First-principles data

* MgHg$_{3}$Se$_{4}$ [P$\bar{4}$3m], H$_\text{i}$ defect: HSE06 trap level E$_{t}$ − E$_{v}$ (+1/0) 0.77 eV, trap depth E$_{c}$ − E$_{t}$ (+1/0) 0.00 eV
* 10H-carborundum [P3m1], Al$_\text{Si}$ defect, site 1b at 1/3 2/3 0.1: HSE06 (remark: further charges may be stable) trap level E$_{t}$ − E$_{v}$ (0/-1) 0.37 eV, trap depth E$_{c}$ − E$_{t}$ (0/-1) 2.53 eV [measured: SiC (4H, P63mc): defect level above the valence band = 190 meV (for Al, acceptor, shallower of two levels, thermal admittance spectroscopy); SiC (phase not stated, 4-layer polytype): defect level above the valence band = 190 meV (for Al, acceptor, shallowest reported value, approximate, polytype not restated (4H discussed))]